Simulation summary

AgSnAsSe3 (space group P21/m, No. 11) by r2SCAN+rVV10 → electron occupation of the 4d subshell per silver atom 9.8, VBM-referenced center of mass of the occupied Ag 4d partial DOS -4.14 eV, electron occupation of the 5s subshell per tin atom 1.9, VBM-referenced center of mass of the occupied Sn 5s partial DOS -5.86 eV, electron occupation of the 5p subshell per tin atom 1.8, electron occupation of the 4s subshell per arsenic atom 1.9
Sr3Cu4Al2 (space group C2/m, No. 12) by r²SCAN → electron occupation of the 3d subshell per copper atom 9.8, Cu 3d-band center vs. E_F (occupied states) -3.12 eV, electron occupation of the 3p subshell per aluminum atom 3.2, Al 3p-band center vs. E_F (occupied states) -2.09 eV
TiCoNiIn (space group F-43m, No. 216) by r²SCAN → electron occupation of the 5s subshell per indium atom 1.2, In 5s-band center vs. E_F (occupied states) -7.02 eV, electron occupation of the 5p subshell per indium atom 2.8, In 5p-band center vs. E_F (occupied states) -3.43 eV
NaGdP4O12 (space group P21/c) by r²SCAN → electron occupation of the 2p subshell per oxygen atom 5.0, VBM-referenced center of mass of the occupied O 2p partial DOS -2.65 eV